La6SnSe3S2 in C2/m by r2SCAN+rVV10 => average Bader volume per La atom 23.6 Å^3, average Bader volume per Sn atom 39.9 Å^3, average Bader volume per Se atom 33.5 Å^3, average Bader volume per S atom 29.6 Å^3
Cs3IrBr7 in P4/mbm by r2SCAN+rVV10 => average Bader volume per Cs atom 39.1 Å^3, average Bader volume per Ir atom 15.7 Å^3, average Bader volume per Br atom 37.5 Å^3
K2LiMnCl6 in P-3m1 by r2SCAN+U+rVV10 => orbital-resolved DOS at E_F for Mn 3d (eV⁻¹ per Mn atom) 0.75, orbital-resolved DOS at E_F for Cl 3p (eV⁻¹ per Cl atom) 0.27
Li2Mn3GaO8 in C2/m by r2SCAN+U => NN Mn–O separation 1.90 Å, NN Li–O separation 1.94 Å, NN Ga–O separation 1.98 Å
LaPt3Si in P4mm by r²SCAN => total DOS at the Fermi energy calculated with SOC 0.60 per eV per atom, cohesive energy E_c including the spin-orbit interaction 5.93 eV/atom
PbIn2ThTe4 in P2/m by HSE06 => theoretical direct gap E_g^dir 0.66 eV, bandgap calculated with spin–orbit coupling (SOC) 0.43 eV, theoretical minimum vertical band gap in the presence of SOC 0.63 eV
MgPd4Sn5 in C2/m by r²SCAN => C_abs/V of a small sphere in water (400–700 nm) 17 μm²/μm³, C_abs/V of a small sphere in water (700–1350 nm) 4.2 μm²/μm³
YRh in Cmcm by r²SCAN => yttrium 4d occupation number per atom 1.9, band center ε_4d − E_F of occupied Y states -1.99 eV, rhodium 4d occupation number per atom 8.5, band center ε_4d − E_F of occupied Rh states -1.99 eV
Rh5PtAl6 in Cmmm by r²SCAN => ΔH_f -1.12 eV/atom
ScCu9In2 in R-3m by r²SCAN => scandium 3d occupation number per atom 1.8, band center ε_3d − E_F of occupied Sc states -2.25 eV, copper 3d occupation number per atom 9.8, band center ε_3d − E_F of occupied Cu states -3.16 eV, indium 5s occupation number per atom 1.2, band center ε_5s − E_F of occupied In states -5.89 eV
TbMgInCl6 in P-31c by r2SCAN+rVV10 => in-plane (ab) electron effective mass 2.4 mₑ, electron effective mass along c 2.4 mₑ
FePt6Ga in P4/mmm by r²SCAN => fractional change in magnetic moment per fractional change in volume 0.27, B 244 GPa
Hf2IrGe2 in C2/m by r²SCAN => average Bader volume per Hf atom 14.4 Å^3, average Bader volume per Ir atom 22.1 Å^3, average Bader volume per Ge atom 18.7 Å^3
Sr2InUO6 in P2_1/c by r2SCAN+U => theoretical energy band gap 2.63 eV
Sc4Ir2Cu3 in P-3m1 by r²SCAN => ρλ along the worst axis 18.9 ×10⁻¹⁶ Ω m²
TlGeF5 in C2/c by r2SCAN shifted to the HSE06 gap => refractive index n at 589 nm for polarisation normal to (100) 1.62, n (E ∥ b, λ = 589 nm) 1.62, n (E ∥ c, λ = 589 nm) 1.65